Compound	Symmetry	Functional	E_mix (ref. LaSi2TaO8 and LaGe2TaO8, both I-4m2) [meV per atom]	Voigt–Reuss–Hill shear modulus [GPa]	Aggregate Young's modulus Y (VRH) [GPa]	Elastic modulus C11 [GPa]	Elastic modulus C12 [GPa]	Elastic modulus C13 [GPa]
LaSiGeTaO8	No. 119	GGA-PBE	13.85	40.37	111.6	270.0	51.06	102.1